DFT (PBE) run on Co (Fm-3m), (110) surface, 12.4 Å film finished: surface energy σ = 2.45 J/m2 [observed: Co (Fm-3m): mean surface energy = 2.282 J/m² (high temperature, near melting point)]
DFT (r2SCAN) run on Sc3RuC4(100) surface (Immm), 8.2 Å thick film finished: surface energy σ = 2.27 J/m2
DFT (LDA) run on platinum(001) surface (Fm-3m), 11.9 Å thick film (remark: doubtful: it includes the strain energy of another functional's geometry) finished: surface energy σ = 2.49 J/m2 [observed: Pt (Fm-3m): mean surface energy = 2.28 J/m² (at the melting point)]
DFT (PBEsol) run on titanium monosilicide(100) surface (Cmmm), 3.6 Å thick film finished: surface energy σ = 1.78 J/m2
DFT (PBE) run on rock-salt AgCl (Fm-3m), (001) surface, 10.9 Å film (remark: doubtful: it includes the strain energy of another functional's geometry) finished: surface energy σ = 0.10 J/m2
DFT (LDA) run on Ca3Ag3P2As(10-10) surface (P-62m), 18.1 Å thick film (remark: doubtful: it includes the strain energy of another functional's geometry) finished: surface energy σ = 1.23 J/m2
MACE-MPA-0 (machine-learned potential) run on valentinite (antimony trioxide), (001) surface plane, 5.4 Å thick film finished: surface energy σ = 0.57 J/m2
revPBE run on MnP-type platinum monogermanide(010) surface, 3.7 Å thick film (remark: doubtful: it includes the strain energy of another functional's geometry) finished: surface energy σ = 0.50 J/m2
DFT (PBE) run on TiWN2 (P-6m2), (11-20) surface, 4.3 Å film (remark: doubtful: it includes the strain energy of another functional's geometry) finished: surface energy σ = 2.93 J/m2
DFT (LDA) run on ZrCoH3 (Cmcm), (100) surface, 3.5 Å film (remark: doubtful: it includes the strain energy of another functional's geometry) finished: surface energy σ = 1.94 J/m2
DFT (PBEsol) run on AlN (F-43m), (110) surface, 4.7 Å film (remark: doubtful: it includes the strain energy of another functional's geometry) finished: surface energy σ = 2.48 J/m2
DFT (PBEsol) run on FeSi-type RuSi (P213), (001) surface, 7.0 Å film finished: surface energy σ = 2.41 J/m2